* magnesium at the symmetric [1-10] tilt boundary Σ3 (112) of fcc copper, substituting for Cu, 1.6 solute atoms per nm²: DFT-r2SCAN nearest-neighbor Mg-Cu distance (shortest) 2.52 angstrom, Bader charge qB of the Mg impurity 1.59 e, change in grain boundary normal expansion with respect to the clean boundary 0.13 angstrom